Compound	Symmetry	Case	Theory	Remark	Highest-frequency Γ mode without LO–TO splitting [cm⁻¹]
Sc2SnSb	R-3m	-	PBEsol	without LO-TO splitting	249
Rb5AuI4	I4/mmm	+1% biaxial strain in the (001) plane	r2SCAN	without LO-TO splitting	92
SrPdBr₆	R3̄m	-	rev-vdW-DF2	without LO-TO splitting	233
alpha-iron disilicide	-	uniaxially strained by -2% along [001]	HSE06	without LO-TO splitting	620
La₂AgSi	Fm3̄m	-	LDA	without LO-TO splitting	194
MgTiRuIr	F-43m	-	HSE06	without LO-TO splitting	352
Ti₃Ge	I4/mmm	-	PET-OMat-S (machine-learned potential)	without LO-TO splitting	290
Na2InPb	F-43m	-	PBEsol	without LO-TO splitting	152
FeNi₂Te₄	C2/m	P = 10 GPa	r2SCAN	without LO-TO splitting	249
CdPbSn₂S₃Se	Pm	-	PET-OMAD-S (machine-learned potential)	without LO-TO splitting	224
AuPt2Sn	P4/mmm	-	PBEsol	without LO-TO splitting	160
ZnInGaTe4	I-4	-	BEEF-vdW	without LO-TO splitting	198
KNbS₃	R3̄	-	PBEsol	without LO-TO splitting	398
Hg₅S₂Se₂Te	Imm2	-	PBEsol	without LO-TO splitting	234
BiSbTe₅	Cm	uniaxially strained by -3% along [010]	r2SCAN+D3(BJ)	without LO-TO splitting	184
LiYSe2	P-3m1	-	PET-OMAD-S+D3(BJ) (machine-learned potential)	without LO-TO splitting	371